{"compound": "Lu6TeO12", "space_group": "R-3", "method": "HSE06", "remark": "doubtful: two programs disagree under PBEsol", "theoretical band gap Eg [eV]": 4.62}
{"compound": "Cd6S2SeTe3", "space_group": "C2/m, No. 12", "method": "TM", "remark": "doubtful: it includes the strain energy of another functional's geometry", "E_f [eV/atom]": -0.39}
{"compound": "NaRuS3", "space_group": "R-3, No. 148", "method": "r2SCAN", "E_f [eV/atom]": -0.57}
{"compound": "Ga5C3N", "space_group": "P6_3mc, No. 186", "system": "in the unit cell of Al5C3N", "method": "HSE06", "theoretical Eg^dir [eV]": 1.712}
{"compound": "AgSe2O5", "space_group": "C2/c, No. 15", "system": "(001) biaxial strain, ε = -1.5%", "method": "optB88-vdW", "theoretical band gap Eg [eV]": 0.00}
{"compound": "Rb2BaZn2S4", "space_group": "C2/m", "method": "SevenNet-0 (machine-learned potential)", "bulk elastic modulus [GPa]": 25}
{"compound": "SrNi2P2", "space_group": "I4/mmm, No. 139", "method": "SevenNet-l3i5 (machine-learned potential)", "bulk elastic modulus [GPa]": 60}
{"compound": "Sc2S2Se", "space_group": "R-3m, No. 166", "method": "PET-OMat-S+D3(BJ) (machine-learned potential)", "isotropic shear modulus μ (Hill approximation) [GPa]": 24.33, "E_Hill [GPa]": 61.24, "c11 [GPa]": 115.4, "c12 [GPa]": 33.79, "c13 [GPa]": 15.55, "c33 [GPa]": 53.11}
{"compound": "CSi7", "space_group": "P-4m2, No. 115", "method": "GFN1-xTB (tight binding)", "density of electronic states g(E) within roughly 0.2 eV on either side of the Fermi level [states/eV per atom]": 0.041}
{"compound": "CBr2O4", "space_group": "Pna2_1, No. 33", "method": "rVV10", "average volume per atom [Å³ per atom]": 16.5}
{"compound": "Hf4FeZn3", "space_group": "P4/mmm", "system": "no spin", "method": "HSE12s", "average volume per atom [Å³ per atom]": 17.5}
{"compound": "ordered Hf0.25Zr0.75O2", "space_group": "P1, No. 1", "system": "(001) biaxial strain, ε = +1.5%", "method": "PBEsol", "remark": "doubtful", "electron band mass [m₀]": 1.70}